Simulation summary

| Crystal | Symmetry | System | Functional | Remark | Result |
|---|---|---|---|---|---|
| Ga4Rh2Zr3 | P-6 | at 8 GPa | PET-OMAD-S (machine-learned potential) | - | volume 16.0 Å^3/atom |
| Fe4W | I4/m | - | DFT-PBEsol | doubtful | E_form 0.07 eV atom⁻¹ |